Computed values

CH3C(N)NCH2 adsorbed on Cu(111)
functional: rev-vdW-DF2
shortest N–Cu bond length between adsorbate and surface: 1.93 angstrom
length of the longest C-N bond within the adsorbed species: 1.43 angstrom
internal C-C bond length of the adsorbate: 1.50 angstrom